Calculated properties

* low-density a-InGaZnO₄ model with ρ = 4.75 g·cm⁻³, Ga atom (bonded to 5 O at 1.85 to 2.03 Å), quenched structure 5, no defects: r2SCAN (remark: such values missed their lab check; a learned potential made the glass) ⁷¹Ga quadrupole coupling C_Q (eQV_zz/h) -12.3 MHz, EFG tensor asymmetry 0.48